Computed values

Crystal, System, Functional, Remark, ¹⁷O C_Q [MHz]
InGaZnO4 in the amorphous state, "O atom (bonded to 2 In and 1 Ga; 3.11 Å from the defect) at an O vacancy (charge 0; the missing O was bonded to 3 In and 1 Zn; nearest metals Zn at 1.6 Å, In at 2.0 Å, In at 2.3 Å, In at 2.5 Å and Zn at 3.0 Å)", LAK on r2SCAN geometries, such values missed their lab check; a learned potential made the glass, 4.10